ZnWF<sub>6</sub> (R-3) by DFT-r2SCAN -> DOS near E<sub>F</sub> (about ±0.2 eV) 1.746 states/eV per atom
Mo2InSn3 (Fmm2) by BEEF-vdW -> DOS near E<sub>F</sub> (about ±0.2 eV) 0.660 states/eV per atom
Nb<sub>2</sub>Ta (C2/m) by DFT-PBEsol (remark: doubtful: it relaxed to a cell whose proportions differ from the given one's by over 8%) -> DOS near E<sub>F</sub> (about ±0.2 eV) 1.416 states/eV per atom, average v<sub>F</sub> 4.711 10⁵ m/s, isotropic shear modulus μ (Hill approximation) 45.15 GPa, polycrystalline Young's modulus (Hill) 125.5 GPa, C<sub>11</sub> 277.6 GPa, C<sub>12</sub> 145.8 GPa
AuIn (Pm-3m) by r2SCAN+rVV10 -> DOS near E<sub>F</sub> (about ±0.2 eV) 0.399 states/eV per atom, average v<sub>F</sub> 11.83 10⁵ m/s
HfVAl<sub>2</sub> (P4/mmm) by GAM -> DOS near E<sub>F</sub> (about ±0.2 eV) 0.735 states/eV per atom, average v<sub>F</sub> 3.431 10⁵ m/s, unscreened plasma energy averaged over polarisation directions 4.497 eV, intraband plasma frequency ω<sub>p</sub> (E ∥ ab) 4.348 eV, intraband plasma frequency ω<sub>p</sub> (E ∥ c) 4.782 eV, ρ<sub>0λ</sub> averaged over transport directions 10.93 10⁻¹⁶ Ω m²
W<sub>3</sub>VSi<sub>4</sub> (Pmmm) by DFT (LDA) -> DOS near E<sub>F</sub> (about ±0.2 eV) 0.609 states/eV per atom
InSn<sub>2</sub> (I4/mmm) by r2SCAN+SOC -> DOS near E<sub>F</sub> (about ±0.2 eV) 0.463 states/eV per atom, average v<sub>F</sub> 11.50 10⁵ m/s
CaCrF6 (R-3m) by PBEsol+SOC -> DOS near E<sub>F</sub> (about ±0.2 eV) 0.788 states/eV per atom, maximum site-projected spin moment 1.917 μ_B, maximum absolute m<sub>orb</sub> over all atomic sites 0.124 μ_B
MgTaZn<sub>2</sub> (Fm-3m) by DFT (LDA) -> DOS near E<sub>F</sub> (about ±0.2 eV) 0.882 states/eV per atom, average v<sub>F</sub> 3.153 10⁵ m/s
Sn<sub>2</sub>BiSbS<sub>5</sub> (R3m) by r2SCAN+rVV10 -> DOS near E<sub>F</sub> (about ±0.2 eV) 0.085 states/eV per atom
ordered Cd<sub>0.75</sub>Hg<sub>0.25</sub>O (Pm-3m) by DFT-HSE06 -> DOS near E<sub>F</sub> (about ±0.2 eV) 0.073 states/eV per atom
CoTeI (Pmmn), uniaxial [100] strain of +1.6% by DFT-HSE06 -> DOS near E<sub>F</sub> (about ±0.2 eV) 0.200 states/eV per atom
LiZn<sub>2</sub>GaCd (I-4m2) by DFT-PBEsol -> DOS near E<sub>F</sub> (about ±0.2 eV) 0.424 states/eV per atom
RhTeS<sub>2</sub> (C2/m), (001) plane strained biaxially by +1.6% by DFT-PBEsol -> DOS near E<sub>F</sub> (about ±0.2 eV) 0.326 states/eV per atom, average v<sub>F</sub> 5.696 10⁵ m/s, energy relative to the unstrained structure 5.578 meV atom⁻¹, mean biaxial stress (tension positive) 2.634 GPa
MgZr<sub>2</sub>Rh (P4mm), uniaxial [110] strain of +1% by MS-B86bl -> DOS near E<sub>F</sub> (about ±0.2 eV) 0.498 states/eV per atom, average v<sub>F</sub> 3.936 10⁵ m/s, energy relative to the unstrained structure 0.709 meV atom⁻¹, uniaxial stress σ (positive in tension) 1.266 GPa
ordered Ga<sub>1.5</sub>Al<sub>0.5</sub>NP (P3m1), +1.5% uniaxial deformation along [11-20], cell otherwise fixed by vdW-DF-C09 -> DOS near E<sub>F</sub> (about ±0.2 eV) 0.088 states/eV per atom
TiCuZn (P4mm), keeping the TiRhZn lattice by DFT-PBEsol -> DOS near E<sub>F</sub> (about ±0.2 eV) 0.854 states/eV per atom, spin polarization ratio near the Fermi energy 3.37 %, maximum site-projected spin moment 0.471 μ_B, unscreened plasma energy averaged over polarisation directions 3.922 eV, intraband plasma frequency ω<sub>p</sub> (E ∥ ab) 4.109 eV, intraband plasma frequency ω<sub>p</sub> (E ∥ c) 3.521 eV
D019 MoIr<sub>3</sub>, (11-20) plane strained biaxially by +1.2% by OFR2 -> DOS near E<sub>F</sub> (about ±0.2 eV) 0.616 states/eV per atom, energy relative to the unstrained structure 9.041 meV atom⁻¹, mean biaxial stress (tension positive) 8.652 GPa
NbTa<sub>2</sub>C<sub>2</sub> (R-3m) by vdW-DF3-opt1 -> DOS near E<sub>F</sub> (about ±0.2 eV) 0.327 states/eV per atom
BaCa3Pd (Pm-3m) by DFT-PBEsol (remark: doubtful) -> DOS near E<sub>F</sub> (about ±0.2 eV) 0.910 states/eV per atom
ordered Sn<sub>0.5</sub>Ge<sub>0.5</sub> (Pmna), uniaxial [010] strain of +2% by r2SCAN+D3(BJ) -> DOS near E<sub>F</sub> (about ±0.2 eV) 0.075 states/eV per atom, energy relative to the unstrained structure 3.114 meV atom⁻¹, uniaxial stress σ (positive in tension) 1.692 GPa
NaBaAgVSe4 (I-4) by r2SCAN+rVV10 -> DOS near E<sub>F</sub> (about ±0.2 eV) 0.431 states/eV per atom, spin polarization ratio near the Fermi energy 98.95 %, maximum site-projected spin moment 1.230 μ_B
SrCaLa4In2N2 (I4/mmm), +3.6% uniaxial strain along [110], other dimensions held by r2SCAN+SOC -> DOS near E<sub>F</sub> (about ±0.2 eV) 0.367 states/eV per atom, energy relative to the unstrained structure 11.95 meV atom⁻¹, uniaxial stress σ (positive in tension) 3.790 GPa
La2PdCuGe2 (P-6m2) by rev-vdW-DF2 -> DOS near E<sub>F</sub> (about ±0.2 eV) 0.632 states/eV per atom
NbNiCuIn (F-43m) by HSEsol -> DOS near E<sub>F</sub> (about ±0.2 eV) 0.405 states/eV per atom, average v<sub>F</sub> 5.241 10⁵ m/s, isotropic shear modulus μ (Hill approximation) 65.06 GPa, polycrystalline Young's modulus (Hill) 174.1 GPa, C<sub>11</sub> 224.9 GPa, C<sub>12</sub> 156.3 GPa
La<sub>3</sub>RuZn<sub>2</sub> (P4/mmm), (001) plane strained biaxially by -1.6% by AM05 -> DOS near E<sub>F</sub> (about ±0.2 eV) 1.053 states/eV per atom
Ti3Pd (Pm-3n) by AM05 -> DOS near E<sub>F</sub> (about ±0.2 eV) 1.377 states/eV per atom
Ta<sub>3</sub>Au<sub>2</sub> (I4/mmm) by optB86b-vdW -> DOS near E<sub>F</sub> (about ±0.2 eV) 0.627 states/eV per atom
LaCuAl<sub>6</sub> (P4/mmm) by LAK -> DOS near E<sub>F</sub> (about ±0.2 eV) 0.247 states/eV per atom
ordered Ta<sub>1.5</sub>Nb<sub>0.5</sub>W (P4/mmm) by MS-B86bl -> DOS near E<sub>F</sub> (about ±0.2 eV) 0.954 states/eV per atom
TaNbS2Se2 (P3m1) by TASK -> DOS near E<sub>F</sub> (about ±0.2 eV) 0.807 states/eV per atom
ordered InSb<sub>0.25</sub>P<sub>0.75</sub> (Pm-3m) by DFT-PBEsol -> DOS near E<sub>F</sub> (about ±0.2 eV) 0.569 states/eV per atom